ωB97M-V/SMD//B3LYP-D4 run on the second intermediate in the aqueous cleavage of the Si-N bond of SiCl(OH)2-NHSiH3 (a cluster model of nitride with leftover Cl) by two HF, 3 further explicit waters, etchant at 1 mol/L, its parts already together, associative path; at this point: adduct finished: Si-N WBO (bond to leaving group) = 0.48, net atomic charge of the silicon centre from intrinsic atomic orbitals = 1.80 e, IAO charge q(N) of the leaving atom = -0.96 e, Si-F WBO (newly formed bond) = 0.59
ωB97M-V/SMD//B3LYP-D4 run on the second transition state in the aqueous cleavage of the Si-N bond of SiF3-N(SiH3)2 (a cluster model of silicon nitride) by OH⁻, no further explicit waters, etchant at 1 mol/L, associative path; at this point: Si-N breaks and H transfer finished: Si-N WBO (bond to leaving group) = 0.13, net atomic charge of the silicon centre from intrinsic atomic orbitals = 2.07 e, IAO charge q(N) of the leaving atom = -1.37 e
ωB97M-V/SMD//B3LYP-D4 run on fourth transition state in the aqueous cleavage of the Si-N bond of Si(OSiH3)(NH2)2-NHSiH3 (a cluster model of silicon oxynitride) by two HF, 3 further explicit waters, etchant at 1 mol/L, its parts already together, associative path; at this point: 2 H transfers finished: Si-N WBO (bond to leaving group) = 0.66, net atomic charge of the silicon centre from intrinsic atomic orbitals = 1.79 e, IAO charge q(N) of the leaving atom = -1.19 e
ωB97M-V/SMD//B3LYP-D4 run on the second transition state in the aqueous cleavage of the Si-N bond of Si(NH2)2(OH)-NHSiH3 (a cluster model of silicon nitride) by acid hydrolysis with H3O⁺, 2 further explicit waters, etchant at 1 mol/L, associative path; at this point: 3 H transfers finished: Si-N WBO (bond to leaving group) = 0.76, net atomic charge of the silicon centre from intrinsic atomic orbitals = 1.77 e, IAO charge q(N) of the leaving atom = -1.18 e
ωB97M-V/SMD//B3LYP-D4 run on second transition state in the aqueous cleavage of the Si-N bond of SiF2-NH in the ring SiF2NH(SiH2NH) (a cluster model of silicon nitride) by HF with H3O⁺, 3 further explicit waters, etchant at 1 mol/L, its parts already together, associative path; at this point: Si-N breaks (remark: a structure keeps a stray imaginary mode) finished: Si-N WBO (bond to leaving group) = 0.17, net atomic charge of the silicon centre from intrinsic atomic orbitals = 2.02 e, IAO charge q(N) of the leaving atom = -1.00 e
ωB97M-V/SMD//B3LYP-D4 run on fourth intermediate in the aqueous cleavage of the Si-N bond of Si(NH2)F2-N(SiH3)2 (a cluster model of silicon nitride) by HO2⁻ (keeping its O-O bond), 3 further explicit waters, etchant at 1 mol/L, associative path; at this point: adduct finished: Si-N WBO (bond to leaving group) = 0.60, net atomic charge of the silicon centre from intrinsic atomic orbitals = 1.82 e, IAO charge q(N) of the leaving atom = -1.31 e
ωB97M-V/SMD//B3LYP-D4 run on second transition state of the Si-N bond-breaking wet-etch reaction of Si(OH)2F-NHSiH3 (SiN_x cluster model) with aqueous H2PO4⁻, 3 further explicit waters, etchant at 1 mol/L, associative path; at this point: H transfer finished: Si-N WBO (bond to leaving group) = 0.60, net atomic charge of the silicon centre from intrinsic atomic orbitals = 1.88 e, IAO charge q(N) of the leaving atom = -1.09 e
ωB97M-V/SMD//B3LYP-D4 run on intermediate no. 3 in the aqueous reaction of the HF2⁻ anion that cleaves the Si-N bond of Si(NHSiH3)(OH)2-NHSiH3, a silicon-nitride cluster model, 3 further explicit waters, etchant at 1 mol/L, associative path; at this point: adduct finished: Si-N WBO (bond to leaving group) = 0.39, net atomic charge of the silicon centre from intrinsic atomic orbitals = 1.84 e, IAO charge q(N) of the leaving atom = -0.95 e, Si-F WBO (newly formed bond) = 0.49